Calculated properties

r2SCAN+D4 gives Ge8Se7S (P-1) a heat of formation of -0.2 eV per atom.
DFT-r2SCAN predicts that Tb2Co7B3 (P6/mmm) has a heat of formation of -0.3 eV per atom.
HSE06+D3 predicts that BiInF6 (R-3) has a heat of formation of -2.5 eV per atom.
DFT-r2SCAN predicts that AgZn3GaS5 (P1) has a heat of formation of -0.8 eV per atom.
DFT-r2SCAN predicts that TbIrP (I41md) has a heat of formation of -1.4 eV per atom.
r2SCAN+rVV10 gives In4AsP3 (P63mc) a heat of formation of -0.3 eV per atom.
r2SCAN+rVV10 predicts that RaSmCdPSe2 (Cmcm) has a heat of formation of -1.6 eV per atom.
DFT-r2SCAN gives TaNb2SnC2 (P-6m2) (no spin) a heat of formation of -0.5 eV per atom.
r2SCAN+rVV10 predicts that CuZn3Al2 (P63/mmc) has a heat of formation of 0.0 eV per atom.
DFT-r2SCAN predicts that LiZnGa3As4 (P-42m) has a heat of formation of -0.5 eV per atom.
r2SCAN+rVV10 predicts that K2GeTeS2 (C2/m) has a heat of formation of -1.0 eV per atom.
r2SCAN+U predicts that Mg12TiV5O18 (C2/m) has a heat of formation of -2.7 eV per atom.